Relaxed structures from a DFT study of a C vacancy near the interface of SiO2 on 4H-SiC(1-100)

They can include metastable forms and reference structures, such as a clean host or a free molecule. Learned potentials proposed many of the starting structures, and made any amorphous part.

A periodic cell (C79H4O69Si112, charge -3, net moment 1 μB), relaxed in r2SCAN:
264
Lattice="12.3112 0 0 0 10.0772 0 -0.1149 0.7693 25.09" pbc="T T T"
Si 7.612 5.223 0.199
Si 4.516 5.292 0.202
C 1.449 7.191 0.23
C 4.576 7.2 0.186
H 3.01 10.039 0.184
Si 1.45 5.302 0.314
C 10.704 7.04 0.338
Si 10.71 5.152 0.358
C 7.632 7.036 0.465
Si 6.069 2.705 1.147
Si 3.001 2.797 1.132
C 6.055 4.581 1.055
C 9.13 4.553 1.149
Si 3.019 7.772 1.137
Si 6.109 7.776 1.137
Si 9.158 7.765 1.148
Si 9.16 2.712 1.23
Si 12.263 2.661 1.166
C 12.275 4.548 1.178
C 3.005 4.69 1.191
Si 12.232 7.762 1.184
C 3.012 9.642 1.208
C 12.201 9.645 1.199
C 6.132 9.665 1.19
C 9.163 9.666 1.187
Si 4.562 0.218 2.042
C 1.499 2.099 2.033
C 4.521 2.115 2.014
Si 1.466 0.204 2.051
Si 7.639 0.201 2.104
Si 10.689 0.195 2.107
C 7.608 2.099 2.073
C 10.716 2.093 2.083
Si 6.086 5.237 2.888
Si 9.16 5.238 2.924
C 6.09 7.135 2.924
C 9.199 7.134 2.948
C 12.259 7.116 2.949
C 3.02 7.154 2.928
Si 12.257 5.216 2.959
Si 3.018 5.265 2.96
Si 1.486 2.722 3.826
Si 4.544 2.725 3.809
Si 7.628 2.724 3.837
Si 10.716 2.722 3.847
C 1.485 4.611 3.849
C 4.56 4.613 3.811
C 7.624 4.613 3.811
C 10.705 4.61 3.831
Si 7.647 7.747 3.826
Si 1.481 7.762 3.839
Si 4.565 7.768 3.82
C 1.47 9.652 3.829
C 4.563 9.658 3.819
Si 10.724 7.747 3.857
C 7.645 9.639 3.86
C 10.709 9.637 3.864
Si 3.019 0.202 4.714
Si 6.098 0.2 4.724
Si 12.25 0.2 4.738
C 3.017 2.097 4.702
C 6.088 2.096 4.696
C 9.175 2.096 4.728
C 12.255 2.1 4.718
Si 9.178 0.196 4.753
Si 1.485 5.245 5.633
Si 4.566 5.246 5.596
Si 7.64 5.243 5.602
Si 10.721 5.247 5.62
C 1.49 7.139 5.616
C 4.576 7.141 5.585
C 7.66 7.134 5.604
C 10.739 7.136 5.639
Si 3.018 2.726 6.48
Si 6.098 2.717 6.472
Si 9.186 2.723 6.51
Si 12.255 2.736 6.499
C 3.034 4.611 6.495
C 6.1 4.606 6.471
C 9.185 4.612 6.497
C 12.249 4.624 6.517
Si 3.04 7.757 6.497
Si 6.117 7.755 6.491
Si 9.197 7.757 6.523
C 3.017 9.649 6.481
C 6.108 9.645 6.49
C 9.19 9.648 6.522
C 12.252 9.649 6.505
Si -0.029 7.76 6.558
C 1.473 2.112 7.349
C 4.563 2.084 7.328
C 7.639 2.092 7.363
C 10.729 2.108 7.409
Si 1.475 10.3 7.377
Si 4.558 10.263 7.373
Si 7.644 10.273 7.394
Si 10.73 10.283 7.422
C 3.071 7.128 8.233
C 6.137 7.129 8.248
Si 3.035 5.247 8.293
Si 6.098 5.239 8.252
Si 9.197 5.246 8.29
Si 12.268 5.256 8.324
C 9.213 7.139 8.301
C -0.008 7.144 8.358
Si 1.471 2.72 9.14
Si 4.563 2.712 9.088
Si 7.636 2.716 9.14
C 7.636 4.604 9.109
C 4.558 9.612 9.129
C 1.459 9.71 9.119
Si 10.736 2.736 9.208
C 1.486 4.597 9.158
C 4.587 4.589 9.163
C 10.717 4.626 9.228
Si 4.592 7.713 9.184
Si 1.603 7.823 9.239
Si 7.657 7.751 9.179
Si 10.752 7.765 9.238
C 7.652 9.64 9.164
C 10.732 9.657 9.199
C 3.031 2.052 9.904
C 6.083 2.065 9.964
C 9.174 2.09 10.03
Si 3.007 10.233 10.014
Si 6.081 10.252 10.009
C -0.038 2.125 10.125
Si -0.047 10.295 10.113
Si 9.189 10.282 10.071
Si 7.622 5.244 10.861
C 4.612 7.064 10.911
Si 4.614 5.225 10.991
Si 1.561 5.257 10.961
Si 10.73 5.287 11.043
C 7.659 7.139 10.967
C 10.758 7.179 11.04
Si 2.411 7.528 11.506
Si 3.018 2.655 11.616
Si 6.024 2.653 11.724
C 2.94 9.54 11.74
Si 9.179 2.701 11.801
C 3.058 4.484 11.768
C 9.11 4.577 11.773
Si 6.07 7.765 11.835
C 6.075 9.645 11.769
Si -0.036 2.785 11.95
C 6.189 4.53 11.869
C 12.253 4.665 11.946
Si 9.175 7.824 11.899
C 9.177 9.706 11.867
C 12.209 9.707 11.935
Si 0.056 7.832 11.962
C 4.487 2.02 12.594
C 7.573 2.104 12.633
Si 4.473 10.175 12.62
C 1.579 2.06 12.673
C 10.689 2.132 12.744
Si 1.526 10.242 12.683
Si 7.581 10.313 12.677
Si 10.711 10.345 12.824
O 3.043 6.932 13.063
O 8.684 4.938 13.156
Si 2.928 5.353 13.407
O 12.049 7.112 13.445
Si 7.139 4.435 13.511
O 6.34 7.474 13.483
O 8.944 7.572 13.536
Si 0.04 5.523 13.627
H 10.606 2.558 13.752
O 7.289 2.825 13.893
O 2.107 2.528 13.973
H 4.519 9.714 14.025
Si 3.749 2.8 14.087
O 1.517 5.22 14.211
O 1.699 9.741 14.234
O 7.548 9.714 14.204
O 3.976 4.436 14.312
Si 7.61 8.083 14.34
O 10.8 9.886 14.418
O 11.349 5.033 14.812
O 6.69 5.108 14.882
O 4.229 2.1 15.45
Si 1.774 8.996 15.649
O 2.808 7.732 15.752
Si 11.196 9.398 15.909
O 7.643 7.817 15.952
O 0.253 8.523 15.98
O 11.045 3.035 16.42
Si 11.328 4.631 16.36
Si 6.131 5.165 16.382
O 5.117 6.429 16.425
O 9.982 8.612 16.604
Si 4.037 7.548 16.804
O 2.298 10.078 16.765
O 11.497 0.56 16.907
Si 4.206 2.854 16.869
O 5.487 3.803 16.97
O 2.953 3.866 17.024
O 4.668 9.059 17.032
O 10.118 5.377 17.112
O 0.431 4.89 17.157
Si 8.533 8.317 17.248
O 7.419 5.258 17.315
Si 11.723 2.016 17.471
O 0.974 2.386 17.692
Si 3.63 10.162 17.693
Si 1.554 3.9 17.802
O 4.181 1.598 17.901
Si 8.808 5.5 18.048
O 7.865 9.607 18.025
O 3.398 7.131 18.242
O 8.714 7.114 18.361
O 11.075 2.27 18.926
O 8.909 4.348 19.201
O 3.317 9.609 19.189
O 1.903 4.294 19.332
Si 8.194 10.175 19.547
Si 3.591 8.048 19.572
O 9.796 9.835 19.572
O 8.005 1.753 19.817
O 12.183 8.343 20.02
O 5.112 7.88 20.059
Si 8.623 3.226 20.374
Si 11.369 2.234 20.519
Si 11.025 9.394 20.543
O 2.444 7.586 20.596
O 7.266 9.299 20.587
Si 1.297 4.409 20.825
O 11.759 0.719 20.936
O 0.55 5.848 20.922
O 0.239 3.208 21.015
Si 0.875 7.44 20.96
O 9.985 2.777 21.143
Si 6.31 8.07 21.161
O 7.01 6.609 21.261
O 7.828 4.119 21.494
O 10.282 8.68 21.721
O 2.493 4.2 21.93
Si 7.917 5.62 22.193
O 9.411 6.277 22.255
O 0.685 7.966 22.465
O 5.449 8.302 22.513
Si 9.549 7.836 22.863
O 2.934 9.002 23.166
O 8.131 8.339 23.288
Si 2.744 4.54 23.496
Si 1.389 8.809 23.639
Si 4.483 8.912 23.632
O 7.398 5.464 23.734
O 0.741 10.319 23.689
O 4.97 10.479 23.739
O 4.087 5.448 23.77
O 7.614 0.928 23.877
O 10.462 0.854 23.881
O 1.442 5.439 23.895
O 10.724 8.067 24.013
H 10.655 5.456 24.056
Si 11.944 1.036 24.572
Si 6.149 1.113 24.582
Si 9.042 1.2 24.608
O 2.838 3.285 24.564
O 5.915 2.724 24.762
O 12.18 2.658 24.773
O 9.076 2.827 24.822

A periodic cell (C79H4O69Si112, charge +1, net moment 1 μB), relaxed in r2SCAN:
264
Lattice="12.3112 0 0 0 10.0772 0 -0.1149 0.7693 25.09" pbc="T T T"
Si 7.619 5.156 0.179
Si 4.526 5.267 0.172
C 7.756 7.061 0.203
C 1.485 7.171 0.236
C 4.602 7.18 0.151
H 3.033 10.019 0.179
Si 10.745 5.133 0.347
Si 1.476 5.281 0.31
C 10.738 7.025 0.374
Si 6.091 2.681 1.139
Si 3.023 2.772 1.123
C 9.147 4.531 1.128
C 6.072 4.566 1.053
Si 3.052 7.751 1.125
Si 6.156 7.762 1.052
Si 12.291 2.64 1.159
Si 9.179 2.687 1.226
C 12.297 4.526 1.175
C 3.031 4.665 1.186
Si 9.207 7.748 1.196
Si 12.278 7.749 1.181
C 3.039 9.619 1.202
C 6.161 9.644 1.164
C 9.186 9.643 1.182
C 12.23 9.628 1.196
Si 1.494 0.183 2.041
Si 4.588 0.192 2.025
C 1.524 2.076 2.035
C 4.546 2.091 2.011
Si 7.658 0.179 2.09
Si 10.718 0.176 2.094
C 7.628 2.075 2.071
C 10.738 2.07 2.074
Si 3.04 5.239 2.946
Si 6.103 5.206 2.873
Si 9.172 5.201 2.911
Si 12.277 5.189 2.945
C 3.047 7.127 2.921
C 6.137 7.105 2.86
C 12.28 7.091 2.946
C 9.196 7.097 2.95
Si 1.507 2.694 3.816
Si 4.565 2.697 3.801
Si 7.643 2.695 3.828
Si 10.733 2.692 3.832
C 1.505 4.584 3.844
C 4.578 4.589 3.811
C 7.637 4.583 3.804
C 10.719 4.579 3.815
Si 1.508 7.735 3.822
Si 4.593 7.741 3.789
Si 7.651 7.725 3.812
Si 10.737 7.721 3.828
C 1.495 9.623 3.828
C 4.587 9.628 3.814
C 7.658 9.613 3.852
C 10.728 9.61 3.857
Si 3.041 0.171 4.704
Si 6.115 0.174 4.715
Si 9.193 0.171 4.732
Si 12.273 0.174 4.719
C 3.036 2.067 4.709
C 6.105 2.068 4.699
C 9.192 2.068 4.72
C 12.274 2.069 4.713
Si 1.497 5.211 5.613
Si 4.58 5.212 5.586
Si 7.647 5.214 5.583
Si 10.722 5.211 5.587
C 1.502 7.107 5.616
C 4.581 7.109 5.594
C 7.647 7.106 5.598
C 10.728 7.103 5.605
Si 3.036 2.687 6.477
Si 6.115 2.69 6.463
Si 9.195 2.695 6.489
Si 12.263 2.689 6.481
C 3.041 4.581 6.504
C 6.111 4.579 6.471
C 9.193 4.584 6.484
C 12.256 4.579 6.493
Si 3.043 7.729 6.496
Si 6.117 7.733 6.491
Si 9.189 7.734 6.483
Si 12.259 7.733 6.478
C 3.038 9.613 6.498
C 6.118 9.619 6.497
C 9.199 9.621 6.508
C 12.27 9.618 6.503
C 4.579 2.06 7.34
C 1.484 2.06 7.37
C 7.654 2.07 7.362
C 10.737 2.078 7.399
Si 1.498 10.24 7.381
Si 4.58 10.242 7.376
Si 7.659 10.253 7.379
Si 10.735 10.258 7.39
Si 6.115 5.212 8.236
Si 3.052 5.2 8.285
Si 9.191 5.218 8.259
Si 12.234 5.207 8.261
C 3.032 7.095 8.331
C 6.116 7.106 8.274
C 9.188 7.112 8.264
C 12.242 7.103 8.269
Si 1.478 2.673 9.13
Si 4.587 2.681 9.089
Si 7.654 2.699 9.127
C 1.469 4.585 9.143
C 7.648 4.588 9.107
Si 1.46 7.729 9.088
Si 10.735 2.703 9.182
C 4.603 4.576 9.169
C 10.716 4.597 9.214
Si 4.604 7.722 9.206
Si 7.66 7.741 9.163
Si 10.699 7.747 9.16
C 1.49 9.584 9.194
C 4.587 9.599 9.159
C 7.669 9.625 9.158
C 10.744 9.631 9.175
C 3.038 2.019 9.925
C 6.104 2.062 9.972
C 9.188 2.074 10.03
Si 6.126 10.256 10.024
C -0.027 2.092 10.109
Si 3.057 10.178 10.061
Si -0.04 10.27 10.078
Si 9.205 10.269 10.051
O 1.219 7.02 10.754
Si 1.447 5.188 10.885
Si 7.651 5.233 10.853
C 7.702 7.132 10.949
Si 4.671 5.216 10.967
Si 10.704 5.249 11.015
C 4.711 7.09 10.986
C 10.691 7.144 10.973
Si 3.027 2.714 11.602
Si 6.072 2.68 11.721
C 3.015 4.656 11.696
Si 9.208 2.678 11.803
C 9.125 4.556 11.787
Si 12.199 7.786 11.769
C 6.145 9.685 11.801
C 9.227 9.693 11.842
Si -0.016 2.748 11.924
C 6.215 4.546 11.866
C -0.033 4.669 11.928
Si 6.216 7.807 11.872
Si 9.177 7.819 11.881
C 3.077 9.539 11.872
C 0.004 9.614 11.862
Si 3.583 7.724 12.338
C 1.611 2.074 12.648
C 4.504 2.138 12.59
C 7.606 2.115 12.648
C 10.744 2.08 12.72
Si 1.579 10.232 12.714
Si 4.603 10.307 12.709
Si 7.661 10.33 12.699
Si 10.765 10.279 12.798
O 8.707 4.945 13.154
O 0.028 7.132 13.23
Si 3.037 5.511 13.359
Si 7.162 4.452 13.539
O 6.479 7.466 13.487
O 9.051 7.56 13.517
Si 0.135 5.538 13.609
H 10.681 2.461 13.751
O 2.105 2.623 13.924
O 7.315 2.838 13.896
Si 3.755 2.892 14.101
H 4.66 9.932 14.136
O 4.024 4.528 14.237
O 1.642 5.427 14.167
O 7.664 9.71 14.21
O 1.685 9.776 14.257
Si 7.736 8.082 14.366
O 10.851 9.793 14.355
O 11.446 5.137 14.796
O 6.675 5.123 14.886
O 4.192 2.191 15.459
O 2.867 7.788 15.635
Si 1.774 9.012 15.676
Si 11.228 9.41 15.897
O 7.725 7.798 15.951
O 0.262 8.486 15.96
O 11.064 3.12 16.429
Si 11.359 4.711 16.367
Si 6.133 5.197 16.405
O 5.106 6.455 16.439
O 9.997 8.712 16.637
O 11.605 0.644 16.737
Si 4.019 7.577 16.795
O 2.285 10.086 16.78
Si 4.201 2.899 16.916
O 5.501 3.827 16.981
O 2.97 3.935 17.075
O 0.464 4.976 17.14
O 10.124 5.466 17.058
O 4.65 9.075 17.067
O 7.431 5.318 17.305
Si 8.55 8.361 17.273
Si 11.745 2.053 17.445
O 0.976 2.466 17.697
Si 3.611 10.179 17.728
Si 1.555 3.976 17.836
O 4.168 1.614 17.905
Si 8.827 5.547 18.03
O 7.782 9.637 17.963
O 3.229 7.173 18.155
O 8.736 7.156 18.376
O 11.063 2.122 18.899
O 8.927 4.362 19.147
O 3.239 9.624 19.204
O 1.841 4.367 19.371
Si 3.339 8.031 19.537
Si 8.016 10.207 19.503
O 9.591 9.796 19.621
O 7.891 1.79 19.777
O 4.819 7.743 20.114
Si 8.575 3.245 20.311
O 11.688 8.152 20.335
O 2.079 7.62 20.435
Si 11.301 2.15 20.507
O 7.004 9.311 20.462
Si 10.676 9.373 20.74
Si 1.219 4.343 20.864
O 0.22 3.078 20.977
Si 6.103 8.054 21.049
O 11.553 10.712 21.031
O 9.926 2.778 21.077
O 0.398 5.736 21.054
Si 0.612 7.345 21.054
O 6.936 6.668 21.227
O 7.8 4.176 21.428
O 2.442 4.136 21.94
O 9.68 8.981 21.945
Si 7.803 5.643 22.154
O 9.24 6.427 22.349
O 5.472 8.326 22.508
O 0.617 7.894 22.562
Si 9.373 7.893 23.066
O 2.929 8.954 23.113
Si 2.741 4.494 23.488
Si 1.398 8.782 23.64
Si 4.468 8.914 23.604
O 7.307 5.461 23.705
O 0.763 10.296 23.688
O 4.96 10.478 23.738
O 4.091 5.405 23.755
O 7.638 0.889 23.861
O 10.487 0.861 23.892
O 1.454 5.407 23.904
O 7.993 8.24 23.903
H 10.688 5.482 24.028
O 10.649 8.121 24.049
Si 11.976 1.028 24.564
Si 6.162 1.106 24.554
Si 9.062 1.196 24.6
O 2.854 3.248 24.569
O -0.098 2.647 24.77
O 5.949 2.715 24.751
O 9.071 2.818 24.816

A periodic cell (C79H4O69Si112), relaxed in r2SCAN:
264
Lattice="12.3112 0 0 0 10.0772 0 -0.1149 0.7693 25.09" pbc="T T T"
Si 7.616 5.154 0.179
Si 4.522 5.266 0.174
C 7.753 7.059 0.202
C 1.481 7.17 0.237
C 4.598 7.179 0.152
H 3.029 10.017 0.178
Si 10.74 5.131 0.349
Si 1.471 5.279 0.312
C 10.734 7.023 0.376
Si 6.087 2.679 1.14
Si 3.019 2.769 1.124
C 9.143 4.528 1.126
C 6.068 4.564 1.051
Si 3.048 7.749 1.129
Si 6.152 7.76 1.056
Si 12.286 2.638 1.16
Si 9.174 2.684 1.227
C 12.292 4.523 1.174
C 3.026 4.663 1.185
Si 9.203 7.746 1.199
Si 12.273 7.747 1.186
C 3.035 9.617 1.202
C 6.157 9.642 1.164
C 9.181 9.641 1.182
C 12.225 9.626 1.196
Si 1.49 0.181 2.045
Si 4.583 0.189 2.028
C 1.519 2.074 2.033
C 4.542 2.088 2.009
Si 7.653 0.176 2.094
Si 10.712 0.173 2.098
C 7.623 2.073 2.07
C 10.733 2.068 2.073
Si 3.035 5.236 2.949
Si 6.099 5.203 2.876
Si 9.166 5.199 2.914
Si 12.271 5.187 2.948
C 3.043 7.124 2.92
C 6.133 7.103 2.859
C 9.191 7.095 2.949
C 12.274 7.088 2.946
Si 1.502 2.691 3.818
Si 4.56 2.694 3.803
Si 7.638 2.692 3.831
Si 10.728 2.689 3.835
C 1.499 4.581 3.841
C 4.573 4.586 3.808
C 7.632 4.58 3.802
C 10.713 4.577 3.814
Si 1.502 7.732 3.825
Si 4.588 7.737 3.794
Si 7.647 7.722 3.817
Si 10.73 7.719 3.834
C 1.489 9.62 3.826
C 4.582 9.625 3.813
C 7.653 9.61 3.851
C 10.722 9.608 3.856
Si 3.036 0.167 4.709
Si 6.109 0.171 4.721
Si 9.187 0.168 4.737
Si 12.268 0.171 4.722
C 3.031 2.064 4.705
C 6.1 2.065 4.696
C 9.186 2.066 4.719
C 12.269 2.067 4.709
Si 1.491 5.208 5.615
Si 4.575 5.209 5.589
Si 7.641 5.211 5.587
Si 10.715 5.209 5.592
C 1.495 7.104 5.61
C 4.575 7.106 5.591
C 7.642 7.103 5.595
C 10.72 7.101 5.605
Si 3.031 2.682 6.479
Si 6.109 2.686 6.467
Si 9.188 2.692 6.494
Si 12.258 2.686 6.483
C 3.034 4.577 6.498
C 6.106 4.575 6.468
C 9.186 4.582 6.484
C 12.249 4.577 6.49
Si 3.035 7.725 6.5
Si 6.112 7.729 6.498
Si 9.18 7.73 6.493
Si 12.254 7.73 6.482
C 3.032 9.61 6.494
C 6.112 9.615 6.495
C 9.192 9.618 6.507
C 12.264 9.616 6.499
C 4.573 2.052 7.332
C 1.478 2.056 7.364
C 7.648 2.067 7.362
C 10.732 2.075 7.395
Si 1.494 10.233 7.385
Si 4.574 10.235 7.384
Si 7.651 10.248 7.388
Si 10.73 10.255 7.393
Si 6.108 5.211 8.24
Si 3.048 5.198 8.285
Si 9.182 5.218 8.267
Si 12.229 5.206 8.264
C 3.022 7.093 8.316
C 6.112 7.103 8.269
C 9.177 7.111 8.269
C 12.235 7.101 8.264
Si 1.477 2.672 9.13
Si 4.58 2.675 9.086
Si 7.644 2.699 9.133
C 1.463 4.583 9.136
C 7.64 4.588 9.11
Si 1.458 7.725 9.089
Si 10.73 2.701 9.185
C 4.597 4.562 9.155
C 10.71 4.594 9.211
Si 4.596 7.711 9.214
Si 7.645 7.737 9.19
Si 10.694 7.744 9.161
C 1.484 9.58 9.186
C 4.582 9.593 9.159
C 7.663 9.622 9.16
C 10.739 9.63 9.171
C 3.033 2.015 9.912
C 6.097 2.058 9.968
C 9.183 2.073 10.027
Si 6.122 10.25 10.038
C -0.031 2.089 10.104
Si 3.05 10.173 10.071
Si -0.042 10.265 10.077
Si 9.197 10.267 10.054
O 1.214 7.015 10.743
Si 1.453 5.188 10.884
Si 7.638 5.247 10.864
C 4.696 7.063 10.943
Si 4.655 5.219 10.954
Si 10.699 5.25 11.015
C 7.68 7.138 10.976
C 10.693 7.144 10.964
Si 3.028 2.707 11.596
Si 6.057 2.672 11.726
C 3.011 4.64 11.685
Si 9.2 2.678 11.802
C 9.12 4.557 11.785
Si 12.204 7.782 11.761
C 6.157 9.694 11.806
C 9.228 9.692 11.839
Si -0.015 2.747 11.921
C 6.204 4.542 11.864
C -0.036 4.667 11.92
Si 6.133 7.816 11.948
Si 9.175 7.815 11.876
C 3.065 9.542 11.853
C -0.001 9.611 11.858
Si 3.753 7.766 12.451
C 1.606 2.071 12.643
C 4.496 2.125 12.582
C 7.601 2.113 12.647
C 10.741 2.079 12.713
Si 1.588 10.229 12.691
Si 4.595 10.249 12.723
Si 7.66 10.326 12.699
Si 10.765 10.275 12.79
O 8.7 4.952 13.152
O 0.031 7.129 13.223
Si 3.056 5.535 13.337
Si 7.152 4.455 13.531
O 6.595 7.412 13.517
O 9.143 7.573 13.523
Si 0.15 5.536 13.598
H 10.679 2.459 13.743
O 2.102 2.611 13.923
O 7.32 2.843 13.894
Si 3.754 2.893 14.08
O 4.024 4.524 14.228
O 1.652 5.417 14.152
O 7.709 9.703 14.212
O 1.681 9.778 14.244
H 4.67 10.01 14.177
Si 7.816 8.075 14.366
O 10.857 9.808 14.36
O 11.458 5.143 14.792
O 6.686 5.1 14.903
O 4.188 2.207 15.456
O 2.868 7.793 15.642
Si 1.783 9.021 15.657
Si 11.249 9.426 15.892
O 7.793 7.793 15.958
O 0.274 8.492 15.962
O 11.071 3.134 16.436
Si 11.364 4.725 16.358
Si 6.136 5.2 16.408
O 5.117 6.465 16.445
O 11.641 0.661 16.727
O 10.035 8.743 16.677
Si 4.027 7.586 16.786
O 2.29 10.098 16.765
Si 4.2 2.912 16.904
O 5.502 3.836 17.001
O 10.122 5.473 17.047
O 2.974 3.955 17.078
O 0.461 4.994 17.148
O 4.655 9.084 17.071
O 7.422 5.338 17.33
Si 8.584 8.368 17.282
Si 11.758 2.065 17.442
O 0.983 2.487 17.715
Si 3.611 10.192 17.714
Si 1.561 3.998 17.834
O 4.165 1.628 17.901
Si 8.832 5.558 18.027
O 7.793 9.636 17.971
O 3.241 7.178 18.153
O 8.764 7.163 18.391
O 11.066 2.116 18.896
O 8.94 4.368 19.144
O 3.235 9.637 19.193
O 1.849 4.391 19.372
Si 3.341 8.045 19.526
Si 8.019 10.213 19.504
O 9.594 9.812 19.632
O 7.892 1.798 19.776
O 4.817 7.762 20.117
Si 8.581 3.253 20.304
O 11.693 8.164 20.334
O 2.083 7.632 20.431
Si 11.305 2.156 20.5
O 7.008 9.321 20.471
Si 10.681 9.383 20.745
Si 1.222 4.354 20.86
O 11.559 0.644 21.038
O 0.222 3.089 20.967
O 9.93 2.784 21.073
O 0.4 5.747 21.055
Si 0.617 7.355 21.05
Si 6.103 8.064 21.051
O 6.934 6.675 21.227
O 7.803 4.183 21.422
O 2.44 4.141 21.94
O 9.686 8.984 21.948
Si 7.803 5.649 22.151
O 9.24 6.432 22.343
O 5.472 8.329 22.512
O 0.619 7.899 22.56
Si 9.374 7.895 23.067
O 2.927 8.957 23.115
Si 2.736 4.496 23.49
Si 1.396 8.783 23.645
Si 4.465 8.914 23.609
O 7.308 5.463 23.701
O 0.76 10.297 23.689
O 4.957 10.479 23.738
O 4.087 5.407 23.754
O 7.634 0.887 23.861
O 10.482 0.858 23.893
O 1.448 5.409 23.903
O 7.994 8.239 23.902
H 10.683 5.484 24.029
O 10.65 8.119 24.049
Si 11.971 1.026 24.567
Si 6.159 1.104 24.558
Si 9.057 1.193 24.603
O 2.849 3.248 24.566
O 5.946 2.714 24.749
O -0.104 2.645 24.769
O 9.067 2.816 24.815
